| compound | space group | system | theory | remark | result |
|---|---|---|---|---|---|
| 4H-SiC | P63mc | Li on Si's site, 4H polytype, quasi-cubic (k) Si site, neutral, 3 unpaired electrons, averaged over directions | PBEsol (partly with r2SCAN force constants) + T-matrix and Boltzmann transport | the same calculation in r2SCAN missed its lab check; leaves out scattering by the defect's spin or reorientation; the change in the bonds probably reaches beyond the atoms calculated; from a small supercell, whose images affect the defect strongly | defect density threshold for 10% suppression of κ_ph at room temperature 4.4e+18 cm^-3; defect density threshold for 50% suppression of κ_ph at room temperature 6.2e+19 cm^-3 |
| diamond (C) | - | substitutional Cl, charge state -1, 2 unpaired electrons, free-carrier scattering neglected | r2SCAN + T-matrix and Boltzmann transport | this method missed its lab check on dopants that give free carriers; leaves out scattering by the defect's spin or reorientation | defect density threshold for 10% suppression of κ_ph at room temperature 1.3e+18 cm^-3; defect density threshold for 50% suppression of κ_ph at room temperature 1.9e+19 cm^-3 |
| α-Al2O3 | R-3c | Mn on Al's site, charge +1, 3 unpaired electrons, no free-carrier scattering, averaged over directions | r2SCAN + T-matrix and Boltzmann transport | this method missed its lab check on dopants that give free carriers; the defect's scattering is probably a little low; leaves out scattering by the defect's spin or reorientation | defect density threshold for 10% suppression of κ_ph at room temperature 1.3e+20 cm^-3 |
| GaInO4Zn | R3m | Sb incorporated on the Zn sublattice, ordered approximant, +3 charged defect, excl. free-carrier scattering, directional avg. | HSE06 (partly with r2SCAN force constants) + T-matrix and Boltzmann transport | the same calculation in r2SCAN missed its lab check on dopants that give free carriers; the defect's scattering is probably a little low; the real, disordered material conducts heat much less well | defect density threshold for 10% suppression of κ_ph at room temperature 2.1e+19 cm^-3; defect density threshold for 50% suppression of κ_ph at room temperature 4.3e+20 cm^-3 |